Compound & Space group & Case & Functional & Remark & Result \\
\hline
ordered Sc$_{0.5}$Al$_{0.5}$N & Pna2$_1$ & neutral point defect V$_\text{N}$ (site 1 of 2), 32-atom cell & r2SCAN & - & net magnetic moment of the simulation cell (spin only) 1 Bohr magnetons; highest spin magnetic moment among all atomic sites 0.121 Bohr magnetons \\
Zn$_2$SnGeO$_6$ & R3 & neutral point defect Zn$_\text{Sn}$, 40-atom cell & PBE & - & net magnetic moment of the simulation cell (spin only) 1.998 Bohr magnetons; highest spin magnetic moment among all atomic sites 0.163 Bohr magnetons \\
Ba$_2$CaMoO$_6$ & I4/m & neutral point defect Mo$_\text{i}$, 30-atom cell & r²SCAN+D3(BJ)-ATM & - & net magnetic moment of the simulation cell (spin only) 0.000 Bohr magnetons; highest spin magnetic moment among all atomic sites 0.940 Bohr magnetons \\
MgMnTe$_2$ & P3m1 & neutral point defect V$_\text{Te}$ (site 6 of 6), 36-atom cell & PBEsol & - & net magnetic moment of the simulation cell (spin only) 45 Bohr magnetons; highest spin magnetic moment among all atomic sites 4.369 Bohr magnetons \\
YSc3AlN5 & Cm & neutral N interstitial, 30-atom cell & TPSS & doubtful: the moment doesn't fit the electron count, so bands are partly filled on this k-mesh & net magnetic moment of the simulation cell (spin only) 0.709 Bohr magnetons; highest spin magnetic moment among all atomic sites 0.138 Bohr magnetons \\
ordered Zr$_{0.25}$Ti$_{0.75}$O$_2$ & C222 & point defect In$_\text{Ti}$ (site 1 of 2), 1 in 9 & PBE & - & net magnetic moment of the simulation cell (spin only) 1 Bohr magnetons; highest spin magnetic moment among all atomic sites 0.561 Bohr magnetons \\
In$_2$AlN$_3$ & Cm & point defect Si$_\text{N}$ (site 2 of 6), 4.17% Si & r2SCAN & - & net magnetic moment of the simulation cell (spin only) 1 Bohr magnetons; highest spin magnetic moment among all atomic sites 0.175 Bohr magnetons \\
potassium tungstate & P$\bar{1}$ & point defect Ta$_\text{W}$, 1 in 4 & PBEsol & - & net magnetic moment of the simulation cell (spin only) 1 Bohr magnetons; highest spin magnetic moment among all atomic sites 0.212 Bohr magnetons \\
trigonal Se & P3221 & Sb substituting for Se, 1 in 27 & PBE+D2 & doubtful & net magnetic moment of the simulation cell (spin only) 0.009 Bohr magnetons; highest spin magnetic moment among all atomic sites 0.001 Bohr magnetons \\
ordered ZnS$_{0.5}$Se$_{0.5}$ & P$\bar{4}$m2 & neutral point defect Zn$_\text{S}$, 32-atom cell & PBE & doubtful & net magnetic moment of the simulation cell (spin only) 2 Bohr magnetons \\
ordered Sn$_{0.25}$Si$_{0.75}$O$_2$ & Cmmm & neutral point defect V$_\text{Si}$ (site 2 of 2), 24-atom cell & r2SCAN & doubtful: the moment doesn't fit the electron count, so bands are partly filled on this k-mesh & net magnetic moment of the simulation cell (spin only) 2.339 Bohr magnetons; highest spin magnetic moment among all atomic sites 0.641 Bohr magnetons \\
Zr2O3Se & Pmm2 & V substituting for Zr (next to 6 O), 1 in 8 & PBE & - & net magnetic moment of the simulation cell (spin only) 1 Bohr magnetons \\
ordered Zr$_{0.5}$Ti$_{0.5}$O$_2$ & Pmc2$_1$ & point defect Cl$_\text{O}$ (next to 2 Zr), 1 in 16 & LDA+U & doubtful & net magnetic moment of the simulation cell (spin only) 1 Bohr magnetons; highest spin magnetic moment among all atomic sites 0.291 Bohr magnetons \\
cobalt chromite spinel & - & neutral point defect Cr$_\text{Co}$, 28-atom cell & r2SCAN & - & net magnetic moment of the simulation cell (spin only) 37 Bohr magnetons; highest spin magnetic moment among all atomic sites 3.506 Bohr magnetons \\
Ba3Zr2O7 & I4/mmm & P substituting for O (site 3 of 3), 1 in 14 & PBEsol & doubtful & net magnetic moment of the simulation cell (spin only) 0.333 Bohr magnetons; highest spin magnetic moment among all atomic sites 0.096 Bohr magnetons \\
ScAlO3 & R3c & Pb substituting for Al, 12.5% Pb & r2SCAN & - & net magnetic moment of the simulation cell (spin only) 1 Bohr magnetons; highest spin magnetic moment among all atomic sites 0.139 Bohr magnetons \\
BeZn$_3$O$_4$ & I$\bar{4}$2m & neutral point defect V$_\text{Be}$, 32-atom cell & PBE & - & net magnetic moment of the simulation cell (spin only) 1.967 Bohr magnetons; highest spin magnetic moment among all atomic sites 0.346 Bohr magnetons \\
In$_6$P$_5$As & C222 & point defect Ge$_\text{P}$ (site 1 of 3), 10% Ge & LDA & doubtful & net magnetic moment of the simulation cell (spin only) 0.001 Bohr magnetons; highest spin magnetic moment among all atomic sites 0.000 Bohr magnetons \\
magnesium metagermanate & P1 & neutral point defect V$_\text{Mg}$ (6-fold site), 30-atom cell & AM05 & - & net magnetic moment of the simulation cell (spin only) 2.001 Bohr magnetons; highest spin magnetic moment among all atomic sites 0.734 Bohr magnetons \\
CrGaO$_3$ & R3c & neutral point defect Ga$_\text{Cr}$, 40-atom cell & r2SCAN & - & net magnetic moment of the simulation cell (spin only) 21 Bohr magnetons; highest spin magnetic moment among all atomic sites 2.901 Bohr magnetons \\
rutile hafnium oxide & P4$_2$/mnm & neutral point defect V$_\text{Hf}$, 24-atom cell & r2SCAN & - & net magnetic moment of the simulation cell (spin only) 4.001 Bohr magnetons; highest spin magnetic moment among all atomic sites 0.674 Bohr magnetons \\
rutile manganese(II) fluoride & P4$_2$/mnm & point defect Ga$_\text{Mn}$, 1 in 8 & PBEsol & - & net magnetic moment of the simulation cell (spin only) 4.031 Bohr magnetons; highest spin magnetic moment among all atomic sites 4.113 Bohr magnetons \\
ordered W$_{0.5}$Mo$_{0.5}$O$_3$ & P4mm & point defect Nb$_\text{W}$, 1 in 4 & BLYP & doubtful & net magnetic moment of the simulation cell (spin only) 0.001 Bohr magnetons; highest spin magnetic moment among all atomic sites 0.000 Bohr magnetons \\
chromium silicon telluride & R$\bar{3}$ & point defect Al$_\text{Si}$, 1 in 6 & PBE+D3(BJ) & doubtful: the moment doesn't fit the electron count, so bands are partly filled on this k-mesh & net magnetic moment of the simulation cell (spin only) 18.11 Bohr magnetons; highest spin magnetic moment among all atomic sites 2.841 Bohr magnetons \\